crystal  system  method  remark  ETS − E(separated reactants) [eV]  largest barrier from any local minimum along the path [eV]
aminated monoclinic HfO2(001) surface with 3.8 NH2 and 3.8 OH groups per nm² (all in bridging sites)  reaction O-H* + MoF6 → O-MoF5* + HF, in-plane cell area 1.06 nm²  rev-vdW-DF2//r2SCAN+rVV10  r2SCAN+rVV10 missed its lab check on barriers; a lower path may exist; the slab has a lower form  -0.23  0.87